Computed values

* Ge–Se bond oxidation in GeH2(OH)-SeGeH3 (GeSe cluster model) by aqueous H2O2, 3 extra explicit H2O, [etchant] = 1 M, multistep oxidation pathway: ωB97M-V/C-PCM//B3LYP-D4 (remark: this method missed its lab check; B3LYP-D4 and ωB97M-V disagree, so the saddle may be misplaced; probably too high, as this functional overestimates saddles with a long O-O bond) largest free energy barrier at 25 °C measured from the reactants or any preceding minimum 142.2 kJ/mol, log10 k (Eyring, per bond, k in s⁻¹, 25 °C, 1 M etchant) -12.1
* Si–O bond cleavage in Si(OSiH3)(OH)2-OSiH3 (a cluster model of SiO2) by F⁻ in aqueous solution, 6 added explicit waters, c(etchant) = 1 mol/L, along the associative path: ωB97M-V/SMD//B3LYP-D4 (remark: this method missed its lab check) largest free energy barrier at 25 °C measured from the reactants or any preceding minimum 58.9 kJ/mol, log10 k (Eyring, per bond, k in s⁻¹, 25 °C, 1 M etchant) 2.5, log_10 of the per-bond second-order Eyring rate constant (M⁻¹ s⁻¹) at 25 °C in the dilute limit 2.5
* cleavage of the Ge–Ge bond in Ge(OH)F2-GeH3 (Ge cluster model) by HF in aqueous solution, 3 additional explicit water molecules, 1 M etchant, associative pathway, not the lowest path found: r²SCAN-D4/SMD//B3LYP-D4 (remark: this method missed its lab check; ωB97M-V's barriers for Ge and SiGe are far above those from measured etch rates) largest free energy barrier at 25 °C measured from the reactants or any preceding minimum 177.6 kJ/mol
* aqueous cleavage of the Si-O bond of SiF-O at a corner of the cube Si8O12, whose other corners bear H (a cluster model of SiO2) by water, associative reaction in pure water with 3 more waters included explicitly, alternative to the lowest route found: PBE0-D3(BJ)/SMD//B3LYP-D4 (remark: this method missed its lab check) largest free energy barrier at 25 °C measured from the reactants or any preceding minimum 65.5 kJ/mol
* the aqueous cleavage of the Si-O bond of SiH2(SiH3)-OH (a cluster model of silicon) by water, 3 further explicit waters, in pure water, an alternative to the lowest path found, direct path with no adduct: LC-ωPBE-D3(BJ)/SMD//B3LYP-D4 (remark: this method missed its lab check) largest free energy barrier at 25 °C measured from the reactants or any preceding minimum 94.1 kJ/mol
* aqueous cleavage of the Si-O bond of SiF-O at a corner of the prism Si6O9, on the edge between its two triangles, whose other corners bear H (a cluster model of SiO2) by acid hydrolysis with H3O⁺, 3 additional explicit water molecules, 1 M etchant, associative pathway, not the lowest path found: r²SCAN-D4/SMD//B3LYP-D4 (remark: this method missed its lab check; probably too high, as the hydronium must stay beside the bond) largest free energy barrier at 25 °C measured from the reactants or any preceding minimum 100.3 kJ/mol
* aqueous-phase Si–C bond cleavage by H2O in a Si(OH)3-CH3 cluster model of low-k organosilicate glass, direct reaction in pure water with 2 more waters included explicitly, no intermediate adduct: ωB97M-V/SMD//B3LYP-D4 (remark: this method missed its lab check) largest free energy barrier at 25 °C measured from the reactants or any preceding minimum 216.3 kJ/mol, log10 of the reaction rate per bond in 1/s from the Eyring equation for pure water at 25 °C -25.1
* the aqueous cleavage of the Si-H bond of Si(SiH3)3-H (a cluster model of silicon) by F⁻, 4 further explicit waters, etchant at 1 mol/L, an alternative to the lowest path found, direct path with no adduct: r²SCAN-D4/SMD//B3LYP-D4 (remark: this method missed its lab check) largest free energy barrier at 25 °C measured from the reactants or any preceding minimum 122.7 kJ/mol
* aqueous Si-F bond hydrolysis in the halogen-etched Si model cluster Si(SiH3)3-F, 1 extra explicit H2O, pure water, direct path, no adduct: PBE0-D3(BJ)/SMD//B3LYP-D4 (remark: this method missed its lab check) largest free energy barrier at 25 °C measured from the reactants or any preceding minimum 97.3 kJ/mol, log10 of the reaction rate per bond in 1/s from the Eyring equation for pure water at 25 °C -4.2
* cleavage of the Si–O bond in the Ti silicate model cluster Si(OH)3-OTi(OH)3 by aqueous OH⁻, 3 added explicit waters, c(etchant) = 1 mol/L, along the associative path: r²SCAN-D4/SMD//B3LYP-D4 (remark: this method missed its lab check; the metal has fewer neighbors than in many solids, so may react far more easily than its film; the metal may hold too few waters; forms with a further bridge, which can be much lower, were left out) largest free energy barrier at 25 °C measured from the reactants or any preceding minimum 65.6 kJ/mol, log10 k (Eyring, per bond, k in s⁻¹, 25 °C, 1 M etchant) 1.3
* oxidation of the Ge–Si bond in the SiGe cluster model Ge(OH)3-SiH3 by ClO⁻ in water, 3 extra explicit H2O, [etchant] = 1 M, multistep oxidation pathway: PBE0-D3(BJ)/SMD//B3LYP-D4 (remark: this method missed its lab check; only the oxidant's O transfer was searched, and its Cl transfer may be much faster; ωB97M-V's barriers for Ge and SiGe are far above those from measured etch rates) largest free energy barrier at 25 °C measured from the reactants or any preceding minimum 33.5 kJ/mol, log10 k (Eyring, per bond, k in s⁻¹, 25 °C, 1 M etchant) 6.9
* aqueous oxidation of the Si-Si bond of SiH(OH)-SiH2 in the ring SiH(OH)(SiH2)5 (a cluster model of amorphous silicon) by H2O2, 3 extra explicit H2O, [etchant] = 1 M, multistep oxidation pathway: PBE0-D3(BJ)/SMD//B3LYP-D4 (remark: this method missed its lab check) largest free energy barrier at 25 °C measured from the reactants or any preceding minimum 85.0 kJ/mol, log10 k (Eyring, per bond, k in s⁻¹, 25 °C, 1 M etchant) -2.1
* aqueous cleavage of the Zn-O bond of Zn(OH)(H2O)2-OIn(OH)2(H2O) (a cluster model of an oxide of In, Ga, Zn or Sn, such as IGZO or ITO) by water, extra explicit H2O: 3, medium: pure water, reaction: hydrolysis: ωB97M-V/SMD//B3LYP-D4 (remark: this method missed its lab check; the metal has fewer neighbors than in many solids, so may react far more easily than its film; the metal may hold too few waters; ωB97M-V's barriers on metals are below measured ones; forms with a further bridge, which can be much lower, were left out) largest free energy barrier at 25 °C measured from the reactants or any preceding minimum 37.7 kJ/mol, log10 of the reaction rate per bond in 1/s from the Eyring equation for pure water at 25 °C 6.2
* aqueous SiF3-OSiH3 + H3PO4 reaction (Si–O cleavage, SiO2 cluster model), 2 additional explicit water molecules, 1 M etchant, associative pathway, not the lowest path found: ωB97M-V/SMD//B3LYP-D4 (remark: this method missed its lab check) largest free energy barrier at 25 °C measured from the reactants or any preceding minimum 51.4 kJ/mol
* aqueous-phase B–O bond scission by H2O, assisted by NH3, in the B(OH)F–OSi(OH)3 cluster model of borosilicate glass, 3 added explicit waters, c(etchant) = 1 mol/L, along the associative path: ωB97M-V/C-PCM//B3LYP-D4 (remark: this method missed its lab check) largest free energy barrier at 25 °C measured from the reactants or any preceding minimum 58.0 kJ/mol, log10 k (Eyring, per bond, k in s⁻¹, 25 °C, 1 M etchant) 2.6
* the aqueous oxidation of the Si-Si bond of SiF3-SiH2BH3⁻ (a cluster model of boron-doped silicon) by peracetic acid, 3 further explicit waters, etchant at 1 mol/L, multistep oxidation: LC-ωPBE-D3(BJ)/SMD//B3LYP-D4 (remark: this method missed its lab check) largest free energy barrier at 25 °C measured from the reactants or any preceding minimum 84.0 kJ/mol, log10 k (Eyring, per bond, k in s⁻¹, 25 °C, 1 M etchant) -1.9
* acid hydrolysis of the Sn–O bond in the SnO2 cluster model SnF3-OSn(OH)3 by aqueous H3O⁺, with 3 extra water molecules treated explicitly, 1 mol L⁻¹ etchant, via hydrolysis: ωB97M-V/C-PCM//B3LYP-D4 (remark: this method missed its lab check; the metal has fewer neighbors than in many solids, so may react far more easily than its film; the metal may hold too few waters; ωB97M-V's barriers on metals are below measured ones; forms with a further bridge, which can be much lower, were left out) largest free energy barrier at 25 °C measured from the reactants or any preceding minimum 73.0 kJ/mol, log10 k (Eyring, per bond, k in s⁻¹, 25 °C, 1 M etchant) 0.0
* the aqueous cleavage of the Si-N bond of Si(CH2SiH3)(OH)2-NHSiH3 (a cluster model of SiCN) by OH⁻ with N(CH3)4⁺, 3 further explicit waters, etchant at 1 mol/L, its parts already together, an alternative to the lowest path found, associative path: PBE0-D3(BJ)/SMD//B3LYP-D4 (remark: this method missed its lab check; ωB97M-V's Si-N barriers are far below those from measured etch rates) largest free energy barrier at 25 °C measured from the reactants or any preceding minimum 71.9 kJ/mol
* aqueous cleavage of the Si-As bond of SiH2(OH)-AsH2 (a cluster model of arsenic-doped silicon) by water (helped by H3PO4), 3 extra explicit H2O, [etchant] = 1 M, direct route, no adduct: LC-ωPBE-D3(BJ)/SMD//B3LYP-D4 (remark: this method missed its lab check) largest free energy barrier at 25 °C measured from the reactants or any preceding minimum 67.6 kJ/mol, log10 k (Eyring, per bond, k in s⁻¹, 25 °C, 1 M etchant) 1.0
* Si-Ge bond breaking by H2O, with assistance from NH3, in the water-solvated Si(OH)3-GeH3 cluster model of SiGe, 3 added explicit waters, c(etchant) = 1 mol/L, along the associative path: ωB97M-V/SMD//B3LYP-D4 (remark: this method missed its lab check; ωB97M-V's barriers for Ge and SiGe are far above those from measured etch rates) largest free energy barrier at 25 °C measured from the reactants or any preceding minimum 58.2 kJ/mol, log10 k (Eyring, per bond, k in s⁻¹, 25 °C, 1 M etchant) 2.6, log_10 of the per-bond second-order Eyring rate constant (M⁻¹ s⁻¹) at 25 °C in the dilute limit 2.6
* oxidative attack by H2SO5 on the Si–H bond of SiH3-H in water, microsolvated by 3 additional waters, 1 M etchant with its components preassociated, oxidation in a single step: ωB97M-V/C-PCM//B3LYP-D4 (remark: this method missed its lab check; B3LYP-D4 and ωB97M-V disagree, so the saddle may be misplaced; probably too high, as this functional overestimates saddles with a long O-O bond) largest free energy barrier at 25 °C measured from the reactants or any preceding minimum 160.2 kJ/mol, per-bond log10 TST rate (rate in s⁻¹) for 1 M preassociated etchant at T = 25 °C -15.3
* the aqueous cleavage of the Si-O bond of SiF3-OZr(OH)3 (a cluster model of a silicate of Zr) by water (helped by H3PO4), 3 further explicit waters, etchant at 1 mol/L, associative path: PBE0-D3(BJ)/SMD//B3LYP-D4 (remark: this method missed its lab check; the metal has fewer neighbors than in many solids, so may react far more easily than its film; the metal may hold too few waters; forms with a further bridge, which can be much lower, were left out) effective activation Gibbs energy at 25 °C (maximum rise above the lowest preceding minimum, reactants and off-path minima included) 41.9 kJ/mol, log10 k (Eyring, per bond, k in s⁻¹, 25 °C, 1 M etchant) 5.5
* Ga silicate Si-O scission by F⁻(aq) (cluster model Si(OH)3-OGa(OH)2(H2O)), 3 additional explicit water molecules, 1 M etchant, associative pathway, not the lowest path found: PBE0-D3(BJ)/SMD//B3LYP-D4 (remark: this method missed its lab check; the metal has fewer neighbors than in many solids, so may react far more easily than its film; the metal may hold too few waters; forms with a further bridge, which can be much lower, were left out) largest free energy barrier at 25 °C measured from the reactants or any preceding minimum 66.8 kJ/mol
* the aqueous cleavage of the Si-N bond of SiF3-N(SiH3)2 (a cluster model of silicon nitride) by OH⁻, 6 further explicit waters, etchant at 1 mol/L, an alternative to the lowest path found, associative path: PBE0-D3(BJ)/SMD//B3LYP-D4 (remark: this method missed its lab check; rough, as a constrained structure stands in for a saddle; ωB97M-V's Si-N barriers are far below those from measured etch rates) largest free energy barrier at 25 °C measured from the reactants or any preceding minimum 78.1 kJ/mol